DFT results

At the r²SCAN level, YMoN₂ (Pnma) shows a density of 7.37 g/cm³, an energy above competing phases of -60 meV/atom, a cohesive energy of 6.14 eV/atom and a states at Fermi level of 0.08 per eV per atom. According to r²SCAN+rVV10, RbCN3H4 (Pnma) has a net magnetic moment of 0.00 μB/atom. At the r²SCAN level, rubidium tellurite (C2/m) shows a density of 4.09 g/cm³, an energy above competing phases of 11 meV/atom and a cohesive energy of 3.65 eV/atom. According to band alignment in G0W0 (on r²SCAN's bands), the (100) PbZrO₄ surface (Cmmm) has an ionisation energy by G0W0 of 8.53 eV and an electron affinity by G0W0 at the most stable face of 5.90 eV. At the G0W0 with the Bethe-Salpeter equation (from r²SCAN) level, ZnSnC₈O₈N₁₂H₂₀Cl₄ (P-1) shows a calculated optical gap by G0W0 and the Bethe-Salpeter equation of 4.65 eV, an energy of the lowest direct exciton by G0W0 and the Bethe-Salpeter equation of 4.66 eV and a calculated binding energy of the exciton that the optical gap counts of 1.60 eV. According to r²SCANh, CuHg₈Zn₇O₁₆ (C2/m) has a volume of 13.1 Å³/atom. According to r²SCAN, AuTl₂Sn₃ (Cm) has a bulk modulus of 40 GPa. According to r²SCAN, the (0001) Sc₃Zr₂Sb₃ surface (P6₃/mcm) has a surface energy of 1.23 J/m2.